First-principles data

## MgAg3Au4 [I4/mmm]
DFT (r2SCAN) results
mean interband ε2 from 800 to 2500 nm: 19

## Ba3O9ReY2 [P-3m1, no. 164]
DFT (r2SCAN) results
states at the Fermi level per eV per atom of its element (Ba 5d): 0.038
states at the Fermi level per eV per atom of its element (Y 4d): 0.049
states at the Fermi level per eV per atom of its element (Re 5d): 1.11
states at the Fermi level per eV per atom of its element (O 2p): 0.076

## InPb2S5Y [Cmc2_1, no. 36]
r2SCAN+rVV10 results
volume: 24.4 Å³ per atom

## NaO6RuSr2 [P2_1/c, no. 14]
hybrid DFT (HSE06) results
sizes of the largest moments within atomic spheres (Ru): 0.50 μB
sizes of the largest moments within atomic spheres (O): 0.14 μB